DFT results

AlFe14Ti (space group Cmmm) by r2SCAN meta-GGA → net spin moment 2.12 μB per atom
PuAg2Rb2Se4 (space group C2/m) by r2SCAN+rVV10 → net spin moment 0.00 μB per atom
Bi2CuSe4O12 (space group P2_1/c) by r2SCAN meta-GGA → net spin moment 0.05 μB per atom
Rh6Ni5W (space group C2/m) by r2SCAN meta-GGA → net spin moment 0.53 μB per atom
PtTaTi2N (space group P4/mmm) by r2SCAN meta-GGA → net spin moment 0.19 μB per atom
Am3GaNiS7 (space group P6_3) by r2SCAN meta-GGA → net spin moment 1.50 μB per atom
CeGa (space group Cmcm) by r2SCAN meta-GGA → net spin moment 0.62 μB per atom
Sr10FeRu4O20 (space group I4/m) by r2SCAN+U → net spin moment 0.40 μB per atom
LiPuSnCl6 (space group P-31c) by r2SCAN+U → net spin moment 0.56 μB per atom
TaCrFe4 (space group P-3m1) by r2SCAN meta-GGA → net spin moment 0.89 μB per atom
Mn2HfSiC (space group Cmcm) by r2SCAN meta-GGA → net spin moment 0.00 μB per atom
Al3CuNiCoZr3 (space group P-6) by r2SCAN meta-GGA → net spin moment 0.00 μB per atom